Calculations on the reaction HF(g) → F(surface) + 1/2 H2(g) on initially unpassivated GaAs(110) with fluorine adsorbed to an areal density of 3.0 atoms/nm² (1.35 nm² slab cell) with rev-vdW-DF2//r2SCAN+rVV10 (remark: r2SCAN+rVV10 missed its lab check on metals; a rebuilt layer, which a real surface needn't reach) yield an average reaction energy from zero to this coverage of -0.73 eV. With r2SCAN on HSE06 geometries, we obtain for In_P in zinc-blende indium(III) phosphide (F-43m, #216) (charge +1, spin 3/2, about Td symmetry, nucleus: In with 4 P at 2.55 to 2.57 Å, 6.49 Å from the atom with the most spin, mean of 12 alike) a spin density integrated over the atom's Voronoi cell of 0.013 electrons. Calculations on an O atom (bonded to 2 Ga and 1 Zn; 3.20 Å from the defect) (the higher in shift of 2 such) at an O vacancy (charge +2; the missing O was bonded to 3 Ga; nearest metals Ga at 1.9 Å, Ga at 1.9 Å, Ga at 2.1 Å, Ga at 3.2 Å and Zn at 3.5 Å) in a-Ga-Zn-O (cation ratio Ga:Zn = 2:1) with r2SCAN (remark: not checked against measurements; a learned potential made the glass; includes a lasting rearrangement of the glass; without the cell's charged background, about 0.2 eV higher per unit of positive charge; with the core hole its sign may differ) yield an initial-state O 1s core-level shift (CLS) from the mean O binding energy in the defect-free film of 0.51 eV and a defect-induced initial-state shift in the O 1s binding energy of the same atom of 0.40 eV. With r2SCAN+rVV10//rev-vdW-DF2, we obtain for RhF6* → RhF5* + F* on Si-terminated RhSi(011) (MnP type, b < a < c) with 7.6 Cl nm⁻² preadsorbed (slab cell with a surface area of 1.58 nm²) (remark: the same calculation in rev-vdW-DF2 missed its lab check on clean surfaces' barriers; the layer rearranges into a higher form than its reference, and a lower one may exist; any barrier to entering the layer is left out) a TS energy vs. gas-phase reactant of -4.80 eV. Calculations on antipolar orthorhombic (Pbca) Hf0.5Zr0.5O2 doped with 3.12 cat.% Be, charge-compensated by oxygen vacancies on 1.56% of the O sites (lattice-matched to the polar phase's (001) plane under -2% biaxial strain, own minimum-energy orientation, cation disorder from a single Zr16Hf15BeO63 SQS) with HSE06 on r2SCAN+rVV10 geometries (remark: not checked against measurements) yield a HOMO energy relative to the polar Pca2_1 film, anion-aligned of -0.10 eV and an E_CBM − E_CBM(polar Pca21 film), aligned at the anions of -0.06 eV. With rev-vdW-DF2, we obtain for CH3CHCH2 on the Al-terminated (10-11) surface of Ni2Al3 a shortest C–Al bond length between adsorbate and surface of 2.02 Å, a r_max(C–H), adsorbate-internal bonds of 1.11 Å and a maximum C-C bond length within the adsorbate of 1.54 Å. With PBEsol on r2SCAN geometries, we obtain for an extra P atom in amorphous TiSi (relaxed from the largest voids, mean over sites) (remark: not checked against measurements; a learned potential made the glass) a dissolution energy relative to bulk P of -0.54 eV. With rev-vdW-DF2, we obtain for CH3OH adsorbed on Mo(110) precovered with 1.1 PhMe per nm² (slab cell with a surface area of 1.75 nm²) (remark: this method missed its lab check on clean surfaces) an adsorption energy, with more negative values meaning stronger binding of -0.75 eV. With RPBE//r2SCAN+rVV10, we obtain for the removal of one surface atom as CCl2(g) on initially clean diamond(100)-(2×1) with symmetric dimers after adsorption of 4.0 Cl atoms per nm² (1.01 nm² slab cell) (remark: not checked against measurements; an upper bound; r2SCAN+rVV10's magnetism here may be an artefact) a lowest-energy removal cost among the sites examined, any ligands taken off the surface of 7.56 eV. Calculations on the aqueous cleavage of the Si-C bond of SiF3-CH2NH2 (a cluster model of a low-k film, as made or after a plasma) by acid hydrolysis with H3O⁺ (3 further explicit waters, etchant at 1 mol/L, associative path) with r2SCAN-D4/SMD//B3LYP-D4 (remark: this method missed its lab check) yield a Δ‡G at 25 °C (greatest increase from the reactants or any preceding local minimum, counting those off the path) of 115.9 kJ/mol and a log10 of the per-bond transition state theory rate in s⁻¹ at 25 °C in 1 M etchant of -7.5. Calculations on an O atom (in C11H20O2; bonded to H and C; donating an H bond to O) of reacted 2,2,6,6-tetramethyl-3,5-heptanedione (enol) (turned into C12H23O2 (with CH3 from the slab, on Si)) on amorphous SiO2 slab with 2.1 –OSiMe3/nm² and 2.1 OH/nm² on its surface (0.69 nm⁻² coverage) with r2SCAN+rVV10 (remark: one small patch, and a learned potential made the glass; the surface is metastable, as it has a lower form; other products may be lower) yield an oxygen–hydrogen bond length of 0.98 Å, an oxygen–carbon bond length of 1.36 Å, a H-to-acceptor separation in the H bond donated to oxygen of 1.80 Å and a z − z(top heavy atom of the adsorbate-free surface) of 1.8 Å. Calculations on the decomposition of SiHCl3* to SiCl3* + H* over silicon-terminated Mo3Si(110) with preadsorbed chlorine (8.9 atoms/nm²) (slab cell with a surface area of 1.35 nm²) with RPBE//rev-vdW-DF2 (remark: the layer rearranges into a higher form than its reference, and a lower one may exist; DFT didn't follow the whole path; it binds differently on the clean surface; the clean surface's value is doubtful) yield a ΔE_TS relative to the clean surface (gas-phase reference for both) of 4.14 eV. Calculations on a C_O-Nb_Hf pair in monoclinic hafnium dioxide (charge 0, spin 1/2, on the O site with 4 Hf at a mean 2.20 Å, about C1 symmetry, nucleus: O with 1 Nb at 2.03 Å and 2 Hf at 2.08 to 2.13 Å, 2.73 Å from the atom with the most spin) with DD-PBE0 on HSE06 geometries (remark: this charge is never the stable one) yield a Fermi contact hyperfine coupling a_iso of ¹⁷O of -6.37 MHz, an A_dip(¹⁷O) (A∥ = A_iso + 2A_dip) of -2.95 MHz, a ¹⁷O quadrupolar coupling constant C_Q of -1.72 MHz and a spin density integrated over the atom's Voronoi cell of 0.017 electrons. Calculations on the B step (close-packed, with a triangular microfacet) on the (111) surface of Ni (Fm-3m) (unreconstructed, one layer high, from the vicinal (221) surface with terraces 7.1 Å wide) with PBEsol (remark: the same calculation in r2SCAN+rVV10 missed its lab check) yield a step energy per repeat unit along the edge of 420 meV and a step formation energy β per unit length of 171.7 meV/Å. With HSE06 on r2SCAN geometries, we obtain for a Ga atom (neighbours O at 1.85, 1.89 and 1.94 Å; H at 1.56 Å; nearest metal In at 3.02 Å; 1.56 Å from the defect) at an O vacancy holding one H (charge +1; as H on metal; the missing O was bonded to 3 Ga; nearest metals Ga at 1.6 Å, Ga at 2.8 Å, Ga at 2.9 Å, In at 3.1 Å and Ga at 3.5 Å) in a-In-Ga-O (cation ratio In:Ga = 1:2) (remark: such values missed their lab check; a learned potential made the glass) a ⁷¹Ga C_Q of 30.7 MHz and a η (EFG) of 0.73. With HISS, we obtain for Ga-site Al with added F close to the a-HfO2/a-InGaZnO4 interface (2.9 angstroms inside the InGaZnO4 (amorphous) from interface 1) (remark: one site in one model; a metastable level in HSE06; involves a charge at which the stack's own anions bond to each other; the same calculation in HSE06 missed its lab check) a thermodynamic charge-state transition energy (+1/0) measured from the valence band top of amorphous InGaZnO4 of 2.42 eV. With RPBE on rescaled r2SCAN geometries, we obtain for P_i in ruthenium oxide (P42/mnm, #136) (lowest-energy P interstitial, CN = 3 O, off-lattice displacement of host Ru, P referenced to gas-phase P2) (remark: not checked against measurements; run without spin, though r2SCAN would give the crystal moments) a solution energy without ZPE correction of -0.48 eV and an energy of solution corrected for zero-point vibrations using r2SCAN frequencies of -0.38 eV. With r2SCAN, we obtain for an In atom (with a share of the trapped electrons; neighbours O at 2.23, 2.31 and 2.32 Å; nearest metal Zn at 3.07 Å; 4.09 Å from the defect) at interstitial H (charge -1; as a hydroxyl; nearest metals Zn at 2.3 Å, In at 2.5 Å, Zn at 2.6 Å, In at 2.8 Å and In at 2.8 Å) in amorphous phase of In-Ga-Zn-O with 2:1:3 cation stoichiometry (remark: such values missed their lab check, which had only other elements; a learned potential made the glass; it may ionize in a larger cell; metals trap two of the electrons, and in HSE06 such forms are almost never as stable as charge +1) a ¹¹⁵In NMR quadrupolar coupling parameter C_Q of 150 MHz and a η (EFG) of 0.68. Calculations on CHOH on the TMM-covered Ru(0001) surface (2.9 TMM nm⁻²) (1.02 nm² cell, tmm: trimethylenemethane) with rev-vdW-DF2 (remark: an adsorbed state may be short-lived) yield a shortest C–Ru bond length between adsorbate and surface of 2.02 Å, a shortest O–Ru bond length between adsorbate and surface of 2.22 Å, a C–H bond distance in the adsorbate of 1.11 Å, a C–O bond distance in the adsorbate of 1.48 Å and an O–H bond distance in the adsorbate of 0.98 Å. With PBEsol on r2SCAN geometries, we obtain for the recoil ejection of Cu from the surface of copper (100) (clean starting surface, added chlorine coverage 1.0 nm⁻²) (0 K, 1.01 nm² cell, Cu kicked outward along the normal, 8 Cu-Cu and 1 Cu-Cl bonds to the surface, 1.67 Å below the topmost atom) (remark: the same calculation in r2SCAN missed its lab check on differences between elements' cohesive energies) an energy required to fully detach neutral Cu without re-optimisation of any atomic positions of 4.67 eV. Calculations on the reaction IrCl3* → IrCl2* + Cl* on Si-terminated IrSi(011) (axes b < a < c) precovered with 8.3 I per nm² (1.57 nm² cell) with harmonic transition-state theory on r2SCAN+rVV10//rev-vdW-DF2 (remark: the same calculation in rev-vdW-DF2 missed its lab check on clean surfaces' barriers; the layer rearranges into a higher form than its reference, and a lower one may exist; it may split as it lands; only an estimate, as no saddle converged; may be too fast, as any rise to the separated fragments isn't counted) yield a log10 of the forward rate constant in s⁻¹ at 200 °C of 9.4, a log10 of the forward rate constant in s⁻¹ at 300 °C of 10.0 and a log10 of the forward rate constant in s⁻¹ at 400 °C of 10.4. Calculations on (111) cleavage of Cu3Pt (Pm-3m, #221) (L12, cleavage-plane spacing 2.13 Å, symmetric Cu/Pt mixed termination) with r2SCAN+rVV10 on r2SCAN geometries (remark: not checked against measurements) yield a Griffith work of fracture after relaxation in a 1×1 in-plane cell (both fracture surfaces together) of 3.85 J/m^2, a rigid W_sep (both faces together, unrelaxed) of 3.88 J/m^2 and an ideal cleavage strength (rigid separation, estimated at the opening where the r2SCAN stress peaks) of 25.8 GPa. With RPBE on r2SCAN geometries, we obtain for Ge_Ti in titanium monocarbide (Fm-3m, #225) (chemical potentials bounded by the elemental phases or spontaneous vacancy formation, competing compounds not considered) (remark: not checked against measurements) a Ge impurity formation energy in the Ti-rich limit, referenced to bulk Ge of 4.67 eV and a Ge impurity formation energy in the C-rich limit, referenced to bulk Ge of 4.17 eV. With r2SCAN on HSE06 geometries, we obtain for Ga_Zr in baddeleyite (zirconium oxide) (charge +1, spin 1, about C1 symmetry, nucleus: Ga with 5 O at 1.89 to 2.13 Å, part of the defect, 2.13 Å from the atom with the most spin) (remark: a lower, rearranged state exists; the isotropic part lacks core polarization; in a test radical the isotropic part was over 25% off the all-electron value) an isotropic hyperfine parameter a(⁶⁹Ga) of -47.8 MHz and a b(⁶⁹Ga) (axial hf term, A∥ = a + 2b) of 0.59 MHz. Calculations on the aqueous cleavage of the Si-O bond of SiF3-OSiH3 (a cluster model of SiO2) by HF (2 further explicit waters, etchant at 1 mol/L, associative path) with DLPNO-CCSD(T)/CBS//B3LYP-D4 plus ωB97M-V/SMD solvation (remark: this method missed its lab check; the change with temperature is unreliable) yield a log10 of the per-bond transition state theory rate in s⁻¹ at 80 °C in 1 M etchant of 2.6. Calculations on the nickel–vacancy pair moving on the tungsten sublattice in wolfram (Im-3m, #229) (path: the lowest for long-range travel) with r2SCAN (remark: the same calculation in PBEsol missed its lab check) yield a lowest principal value of the elastic dipole difference, saddle point minus orientation-averaged ground state (positive = expansive) of -4.7 eV, an intermediate principal value of the saddle-point elastic dipole tensor relative to the orientation-averaged ground state (positive = expansive) of 2.4 eV and a max. principal value of the migration dipole tensor, transition state minus orientational average of the ground state (> 0 for expansion) of 2.8 eV. With PBEsol ΔSCF on r2SCAN+rVV10 geometries, we obtain for a C atom (bonded to 3 H and Si; one of 2 alike) of intact adsorbed SiMe2Cl2 on clean Rh(111) (1.01 nm⁻² coverage) (remark: its lab check passed, but had no case like this; at best metastable, as a reacted form is lower; the hole is probably overscreened in this small cell) a C 1s BE (vs. E_F, one-point calibration to experiment) of 284.46 eV. Calculations on the gas-phase dissociative ionization e⁻ + Si(nBu)F3 → SiF3 + nBu⁺ (rearranged) + 2 e⁻ with CCSD(T)//ωB97X-D3(BJ) (remark: not checked against measurements) yield a minimum energy thermochemically required for the reaction at 0 K of 11.38 eV. Calculations on MoSe2 (2H polytype, P63/mmc) containing 6.7×10²⁰ W atoms per cm³ on 4.17% of its Mo lattice sites (neutral dopants periodically arranged in the layered bulk, cell fixed to the undoped r2SCAN+rVV10 one, spin-orbit interaction omitted) with LAK on r2SCAN+rVV10 geometries (remark: not checked against measurements) yield a number of mobile carriers per dopant in the bands of the host of 0.00. With RPBE//r2SCAN+rVV10, we obtain for the reaction Pb(NMe2)* + F* → Pb vacancy + PbF(NMe2)(g) at a top Pb atom (originally bonded to 7 F) on β-PbF2(111) surface (1.35 nm² slab cell) (remark: not checked against measurements; may include a rearrangement of the surface; the vacancy's form may be peculiar to r2SCAN+rVV10) a desorption energy (E_des) of the etch product of 1.40 eV. Calculations on a self-supporting film (orientation (11-20), thickness 0.63 nm) of Pd2Al3 (P-3m1, #164) (3-layer slab) with PBEsol on rescaled r2SCAN geometries (remark: this method missed its lab check on elements' work functions) yield a Φ of 4.68 eV. Calculations on the gas-phase protonolysis TS for RuCl4 + (CH3)2NNH2 → Ru(CH3N(CH3)NH)Cl3 + HCl (reaction path with 2S+1 = 1) with ωB97X-D3(BJ) yield a breaking Ru–Cl bond length of 2.55 Å, a Ru–Cl Mayer BO (bond being broken) of 0.50, a breaking H–N bond length of 1.43 Å, a H–N Mayer BO (bond being broken) of 0.23, a forming Ru–N bond length of 1.98 Å and a forming-bond Ru-N Mayer BO of 1.31.